formula, symmetry, functional, result, lab value
tetragonal BeLi2Br4, #121, r2SCAN+rVV10, average Bader volume of Li 3.8 Å3; average Bader volume of Be 2.1 Å3; average Bader volume of Br 41.9 Å3, -
monoclinic RhCo3As4, #6, DFT-r2SCAN, logarithmic volume derivative of the magnetic moment 2.39; K 160 GPa, -
orthorhombic Al11Ba3, #71, DFT-r2SCAN, C11 97.8 GPa; C12 33.8 GPa; C13 28.6 GPa; C22 73.8 GPa; C23 32.9 GPa; C33 83.6 GPa, -
hexagonal Ta2TiB6, #191, DFT-r2SCAN, reflectance at 450 nm 47 %; reflectance at 550 nm 62 %; reflectance at 633 nm 65 %; reflectance at 650 nm 65 %, -
tetragonal PtPd6Ni, #123, DFT-r2SCAN, unscreened free-carrier plasma energy ħω_p 5.58 eV; minimum unscreened plasma energy over polarizations 5.04 eV; ħω of the lowest plasmon 7.70 eV; −ε′/ε″ (633 nm) 1.0; solar absorptivity of the opaque material 24 %; visible light transmittance of a 10 nm film 23 %, -
Pd3Au2Sn8, Cmmm, DFT-r2SCAN, Pd-4d N(EF) per eV per Pd atom 0.21; Au-5d N(EF) per eV per Au atom 0.13; Sn-5s N(EF) per eV per Sn atom 0.15; Sn-5p N(EF) per eV per Sn atom 0.41, -
cubic AlPtZrLi, #216, DFT-HSE06, theoretical minimum direct band gap 2.21 eV; theoretical Eg^SOC 1.73 eV; theoretical smallest same-k valence-to-conduction gap with SOC 2.13 eV, -
hexagonal GaCuU, #194, DFT-r2SCAN, unscreened free-carrier plasma energy ħω_p 2.66 eV; ħω of the lowest plasmon 14.86 eV; solar absorptivity of the opaque material 42 %; visible light transmittance of a 10 nm film 18 %; mean interband ε″ (800–2500 nm) 42, -
tetragonal Ga2Ni3Nb, #123, DFT-r2SCAN, "resistivity × MFP, worst axis 11.3 ×10⁻¹⁶ Ω m²", -
tetragonal Zn9Ir2Sr, #141, DFT-r2SCAN, average Bader volume of Sr 18.4 Å3; average Bader volume of Ir 22.1 Å3; average Bader volume of Zn 14.5 Å3, -
orthorhombic ZnCu5Sc6, #65, DFT-r2SCAN, absorptive part of the interband relative permittivity at 0.5 eV 77; absorptive part of the interband relative permittivity at 0.75 eV 29; absorptive part of the interband relative permittivity at 1 eV 11; absorptive part of the interband relative permittivity at 1.25 eV 9.3; absorptive part of the interband relative permittivity at 1.5 eV 7.4; absorptive part of the interband relative permittivity at 2 eV 7.5, -
triclinic NiLiNa2Cl6, #1, r2SCAN+U, valence-band separation Ev1 − Ev2 within the VBM spin channel 0.14 eV; splitting between the highest spin-up and highest spin-down valence states 0.21 eV, -
monoclinic SnCs2TeSe2, #12, r2SCAN+rVV10, centre of gravity of the occupied Te 5s states with respect to the top of the valence band -9.69 eV; tellurium 5p occupation number per atom 4.8; centre of gravity of the occupied Te 5p states with respect to the top of the valence band -0.77 eV; selenium 4p occupation number per atom 4.8; centre of gravity of the occupied Se 4p states with respect to the top of the valence band -1.47 eV, -
hexagonal EuO3H3, -, r2SCAN shifted to the HSE06 gap, long-wavelength limit of the optical refractive index n∞ 1.77; electronic dielectric constant 3.15; real refractive index (589 nm) 1.82; optical anisotropy Δn in the long-wavelength limit 0.087; Δn(589 nm) 0.122; νd 19, refractive index = 1.735 (at 589 nm)
orthorhombic Cd7P10, #43, r2SCAN shifted to the HSE06 gap, theoretical onset energy in excess of the band gap Eg 0.23 eV; threshold energy for direct absorption of 10 per micrometer 2.41 eV; direct contribution to the absorption coefficient at 589 nm 1.5 per μm; η_max of an ideal 0.5 μm thick solar cell (direct transitions only) 20.5 %, -
orthorhombic MnNbTaB4, #44, DFT-r2SCAN, color coordinate L* 77; CIELAB a* 0.00; color parameter b* 4; CIELAB chroma C* 4, -